Simulation summary

Calculations on Mn2CoPt (Cmmm) (on the lattice of Mn2CoNi) with PBEsol+DMFT yield a max. long-lived d moment (PM state) of 0.974 Bohr magnetons, a largest instantaneous d-shell magnetic moment of 2.217 Bohr magnetons and a mass enhancement factor of 2.070.
With BEEF-vdW, we obtain for krypton (Fm-3m, no. 225) (at 8 GPa) a median photon energy hν for optical transitions of 12.86 eV.
With SevenNet-l3i5 (machine-learned potential), we obtain for SrSbAsO₆ (P312, no. 149) (+4.5% shear strain between [1-100] and [0001]) a strain energy of 3.342 meV/atom and a shear component of the stress tensor of 1.693 GPa.
With GGA-PBEsol, we obtain for La₂SnO₂ (I4/mmm, no. 139) a volume per atom of 23.1 Å³ per atom.